First-principles data

Within MACE-MPA-0 (machine-learned potential), tetragonal ZrInAl₂ [P4/mmm, tetragonal] is found to have an elastic tensor component C44 of 59.48 GPa, a Poisson's ratio νH in the Hill approximation of 0.284, a polycrystalline longitudinal sound velocity of 5.193 km/s, a polycrystalline shear wave velocity of 2.850 km/s and a Debye temperature (elastic) of 355.4 K.
Within WC, Mg2CdHgTe4 [I-4] is found to have an orientationally averaged effective hole mass (harmonic average) of 0.252 m_e.